First-principles data

Calculations on Ge on Ga's site at the Ga core of the Lomer edge dislocation in gallium(III) arsenide [F-43m, cubic] (Burgers vector 1/2⟨110⟩, line along ⟨110⟩, glide plane (001), core structure: 5/7 ring, one defect per 16.0 Å of line) with HSE06 on r2SCAN geometries (remark: the same calculation in r2SCAN missed its lab check in Si; includes the potential of a charged line, which depends on the cell; the crystal between the cell's cores is strongly sheared) yield a binding energy to the dislocation in charge state +1 (positive = attractive) of 1.05 eV.
With r2SCAN, we obtain for V on Si's site at the perfect 60° dislocation in silicon [Fd-3m, cubic] (Burgers vector 1/2⟨110⟩, line along ⟨110⟩, glide plane (111), core structure: glide set, with a 5/7 ring and its core atoms paired along the line, one defect per 15.4 Å of line) (remark: this method missed its lab check) a segregation energy to the dislocation with E_F at VBM + 0.21 eV, sign chosen so that positive means attraction of 1.41 eV and a segregation energy to the dislocation with E_F at VBM + 0.34 eV, sign chosen so that positive means attraction of 1.28 eV.
With HSE06 on r2SCAN geometries, we obtain for interstitial Li at the C core of the basal 30° Shockley partial in silicon carbide [P6_3mc, hexagonal] (4H polytype, Burgers vector 1/3⟨1-100⟩, line along ⟨11-20⟩, glide plane (0001), core structure: glide set, with its core atoms paired along the line, one defect per 12.3 Å of line) (remark: the same calculation in r2SCAN missed its lab check in Si) a binding energy to the dislocation in charge state +1 (positive = attractive) of 0.50 eV.
With dielectric-dependent r2SCAN hybrid on r2SCAN geometries, we obtain for O on P's site at the In core of the perfect 60° dislocation in indium(III) phosphide [F-43m, cubic] (Burgers vector 1/2⟨110⟩, line along ⟨110⟩, glide plane (111), core structure: glide set, with a 5/7 ring and a single period, one defect per 16.7 Å of line) (remark: the same calculation in r2SCAN missed its lab check in Si; includes the potential of a charged line, which depends on the cell) a binding energy to the dislocation in charge state +1 (positive = attractive) of 0.78 eV.